{"compound": "Cd2Sn3S3Se2", "space_group": "R-3m, No. 166", "method": "DFT (r2SCAN)", "volume [Å³ per atom]": 24.0}
{"compound": "Co2CuAl3", "space_group": "P4/mmm", "system": "-0.75% biaxial strain in the (100) plane", "method": "BEEF-vdW", "volume [Å³ per atom]": 12.1}